Crystal	Space group	Theory	Result	lab value
AlGa₂ScN₄	Cm, no. 8	SevenNet-l3i5 (machine-learned potential)	average volume per atom 9.9 Å³/atom	-
Nb₂O₅	Pmmn, no. 59	HSE06@PBE	calculated minimum vertical band gap 4.922 eV	Nb2O5 (orthorhombic, Pbam): band gap = 3.5 eV